Calculated properties

At the LDA level, a sheet of 1T-TiSe2 (space group P-3m1) (2 layers) shows a density of states within about 0.2 eV of the Fermi level of 0.303 states/eV per atom. At the WC level, the (11-20) surface of trigonal AuPdSn2 (space group P-3m1) (8.4 Å film) shows a density of states within about 0.2 eV of the Fermi level of 0.549 states/eV per atom.